Calculated properties

LDA gives silver gallium silicide (AgGaSi₅) (space group P4/mmm, no. 123) a density of states within about 0.2 eV of the Fermi level of 0.369 states/eV per atom.
r2SCAN+D3(BJ) gives Y₃Cu₃SiGe₂ (space group P6̄2m, no. 189) a density of states within about 0.2 eV of the Fermi level of 0.117 states/eV per atom.
r²SCAN gives MgYCuZn intermetallic (space group F4̄3m, no. 216) a density of states within about 0.2 eV of the Fermi level of 0.495 states/eV per atom and a mean Fermi velocity of 5.665 10⁵ m/s.
LDA predicts that scandium tin telluride (ScSnTe) (space group P4/nmm, no. 129) (+1% biaxial strain parallel to (001), zero out-of-plane strain) has a density of states within about 0.2 eV of the Fermi level of 0.512 states/eV per atom, an energy relative to the unstrained cell of 2.641 meV/atom and a mean in-plane stress, positive in tension of 1.833 GPa.
r2SCAN+D4 gives lanthanum gallium telluride (La₂GaTe) (space group Cmcm, no. 63) a density of states within about 0.2 eV of the Fermi level of 0.671 states/eV per atom.
r2SCAN+SOC predicts that TaV₃Si₂C₂ (space group P3m1, no. 156) has a density of states within about 0.2 eV of the Fermi level of 0.415 states/eV per atom.
HSE12s+SOC gives tantalum oxide (Ta₆O) (space group C2/m, no. 12) ((001) in-plane biaxial strain of -2.4%) a density of states within about 0.2 eV of the Fermi level of 0.394 states/eV per atom, an energy relative to the unstrained cell of 23.54 meV/atom and a mean in-plane stress, positive in tension of -10.04 GPa.
HSEsol gives TaCo intermetallic (space group Pm3̄m, no. 221) (lattice parameters set to VCo values) a density of states within about 0.2 eV of the Fermi level of 0.236 states/eV per atom, a spin polarisation near the Fermi level of 25.20 % and a largest spin moment on one atom of 1.665 μB.
HISS predicts that Ir₃Ru intermetallic (space group P4/mmm, no. 123) has a density of states within about 0.2 eV of the Fermi level of 0.643 states/eV per atom and a mean Fermi velocity of 8.432 10⁵ m/s.
GGA-PBEsol predicts that Au2Ag2Al (space group I4/mmm) (on the lattice of Pd2Ag2Al) has a density of states within about 0.2 eV of the Fermi level of 0.256 states/eV per atom, a Drude plasma energy (mean over directions) of 8.136 eV, a Drude plasma energy (in the basal plane) of 8.320 eV, a Drude plasma energy (along c) of 7.755 eV, a resistivity times mean free path, ρλ (mean over directions) of 9.464 10⁻¹⁶ Ω m² and a resistivity times mean free path, ρλ (in the basal plane) of 8.774 10⁻¹⁶ Ω m².
GGA-PBEsol gives magnesium lanthanum nickel phosphide (MgLaNi₂P₂) (space group P3̄m1, no. 164) ((112̄0) in-plane biaxial strain of -1%) a density of states within about 0.2 eV of the Fermi level of 0.466 states/eV per atom, an energy relative to the unstrained cell of 2.158 meV/atom and a mean in-plane stress, positive in tension of -2.341 GPa.
HSE predicts that Ge₂Sn₇C (space group R3m, no. 160) has a density of states within about 0.2 eV of the Fermi level of 0.109 states/eV per atom.
HSE predicts that CaPdAu₆ intermetallic (space group I4/mmm, no. 139) has a density of states within about 0.2 eV of the Fermi level of 0.244 states/eV per atom.
HSE predicts that Mo₂PtCu intermetallic (space group Pmm2, no. 25) has a density of states within about 0.2 eV of the Fermi level of 0.429 states/eV per atom and a mean Fermi velocity of 4.709 10⁵ m/s.
r²SCAN predicts that ordered MnCd₀.₅Zn₀.₅O₂ (space group I4̄2m, no. 121) (remark: not the ground state) has a density of states within about 0.2 eV of the Fermi level of 0.108 states/eV per atom, a spin polarisation near the Fermi level of 90.04 %, a shear modulus (Hill average) of 23.00 GPa, a Young's modulus (Hill average) of 65.04 GPa, an elastic constant C11 of 147.7 GPa and an elastic constant C12 of 122.9 GPa.
vdW-DF predicts that VRuNi intermetallic (space group P6̄m2, no. 187) has a density of states within about 0.2 eV of the Fermi level of 1.148 states/eV per atom and a mean Fermi velocity of 2.587 10⁵ m/s.
HISS gives barium ruthenium lead oxide (BaRuPb₂O₆) (space group R3̄, no. 148) (lattice parameters set to CaRuPb₂O₆ values) a density of states within about 0.2 eV of the Fermi level of 0.156 states/eV per atom, a spin polarisation near the Fermi level of 100 % and a largest spin moment on one atom of 1.697 μB.
HSE03 gives hafnium niobium tungsten carbide (HfNbW₂C₄) (space group Cmmm, no. 65) a density of states within about 0.2 eV of the Fermi level of 0.336 states/eV per atom.
r²SCAN gives V₂AgPd₅ intermetallic (space group I4/mmm, no. 139) (remark: not the ground state) a density of states within about 0.2 eV of the Fermi level of 0.533 states/eV per atom, a spin polarisation near the Fermi level of 65.02 % and a largest spin moment on one atom of 1.966 μB.
rev-vdW-DF2 predicts that BaRh₂GeAs (space group I4mm, no. 107) ((001) in-plane biaxial strain of +3%) has a density of states within about 0.2 eV of the Fermi level of 0.612 states/eV per atom, an energy relative to the unstrained cell of 15.59 meV/atom and a mean in-plane stress, positive in tension of 3.418 GPa.
WC gives VRu₂ intermetallic (space group Immm, no. 71) (+1.6% biaxial strain parallel to (100), zero out-of-plane strain) a density of states within about 0.2 eV of the Fermi level of 1.463 states/eV per atom and a mean Fermi velocity of 3.105 10⁵ m/s.
GGA-PBEsol predicts that yttrium zirconium scandium phosphide (Y₂ZrScP₂) (space group Immm, no. 71) ((001) in-plane biaxial strain of -0.8%) has a density of states within about 0.2 eV of the Fermi level of 1.041 states/eV per atom, an energy relative to the unstrained cell of 1.568 meV/atom and a mean in-plane stress, positive in tension of -1.638 GPa.
MS0 gives TaMn₄Os intermetallic (space group F4̄3m, no. 216) a density of states within about 0.2 eV of the Fermi level of 0.774 states/eV per atom.
optB88-vdW predicts that Sn₆SiC (space group P3m1, no. 156) has a density of states within about 0.2 eV of the Fermi level of 0.244 states/eV per atom, a shear modulus (Hill average) of 22.42 GPa, a Young's modulus (Hill average) of 57.19 GPa, an elastic constant C11 of 69.71 GPa, an elastic constant C12 of 30.59 GPa and an elastic constant C13 of 21.87 GPa.